Formula & Space group & System & Theory & Remark & Calculated Eg (direct) [eV] \\
\hline
Al3N2As & I-4m2 & on the lattice of Al3N2P & HISS & doubtful & 1.266 \\
ordered Zn0.5Cd0.5Te & P3m1, trigonal & - & HSEsol & - & 0.243 \\